First-principles data

When trigonal Ru$_{3}$AgNi$_{2}$ [P3m1] is calculated with DFT-HSE06 (remark: doubtful), the formation energy is 0.14 eV per atom.
When orthorhombic Li$_{2}$SnO$_{3}$ [Cmmm] ([100] axis strained uniaxially by +2.4%) is calculated with DFT-HSE06, the theoretical band gap is 4.07 eV.
When rhombohedral NaIrSSe [R3m] is calculated with DFT-r2SCAN, the lattice constant a is 3.725 Å, the lattice constant c is 19.40 Å, the density is 6.970 g/cm³ and the mean distance to the nearest neighbour is 2.552 Å.
We ran MACE-MPA-0 (machine-learned potential) on trigonal TiMo$_{3}$Si$_{2}$C$_{6}$ [P3m1] (ε = +1.5% along [0001], all other strain components zero) (remark: without LO-TO splitting) and found that its highest zone-center phonon frequency is 642 cm⁻¹.